DFT results

crystal, space group, case, theory, remark, result
SrPt2Si, P3212, "La replacing Sr, 1 in 9", r²SCAN, -, substitution energy -0.60 eV
B2 CoSi, -, -, optB88-vdW, -, density of states within about 0.4 eV of the Fermi level 0.692 states/eV per atom; spin polarisation near the Fermi level -35.61 %; largest spin moment on one atom 0.477 μB
BaNiO3, P63mc, "Zr replacing Ba, 1 in 6", PBEsol, -, lattice constant a 5.510 Å; lattice constant c 4.849 Å; mean distance from the doped site to its 18 nearest neighbours 2.982 Å; change in volume per atom -1.547 %
HfTaSe, P4/nmm, "sheet, 2 layers", r²SCAN+rVV10, -, work function 4.05 eV
Mo4BSi, P4/mcc, "(101) surface, 9.2 Å film", PBEsol, -, work function 4.30 eV
Pb3Zn2S2Te3, Cm, "(010) surface, 8.2 Å film", HSE06, -, calculated smallest direct gap 1.622 eV
YInSe3, R-3, "neutral missing In atom, 30-atom cell, from the pure elements", PBEsol, doubtful, defect formation energy 4.31 eV
Ni2AuIn2, P4/mbm, -, HSE06, -, calculated band gap 0.00 eV
Ca2RhAl3, P63/mmc, "(10-10) surface, 4.8 Å film", r²SCAN, doubtful, density of states within about 0.2 eV of the Fermi level 0.845 states/eV per atom
Ti2WMn3, P4/mmm, "Fe substituting for Mn (8-fold site), 8.33% Fe", MS0, -, net spin moment of the cell 0.000 μB; largest spin moment on one atom 0.001 μB
Yb4Os7Ge6, Im-3m, "neutral B in an interstitial position, 34-atom cell, from the pure elements", PBEsol, -, defect formation energy 0.95 eV
SrCaNiZn, R3m, "(11-20) surface, 8.3 Å film", r²SCAN, doubtful, density of states within about 0.2 eV of the Fermi level 0.535 states/eV per atom
Ba2CaSnSe4, P2/m, "As replacing Se (next to 3 Ba, 1 Ca and 2 Sn), 1 in 16", r²SCAN+D3(BJ), -, net spin moment of the cell 1 μB; largest spin moment on one atom 0.185 μB
Nb7Mo, P4/mmm, "neutral missing Nb atom (site 1 of 4), 32-atom cell", HSE06, -, density of states within about 0.4 eV of the Fermi level 1.001 states/eV per atom
Rb5Au3O2, Pbam, "(100) surface, 7.3 Å film", PBEsol, -, ionization energy 2.69 eV
MgIrRhAl, F-43m, -, PBEsol, -, lowest optical phonon at the zone centre (negative if imaginary) 175.8 cm⁻¹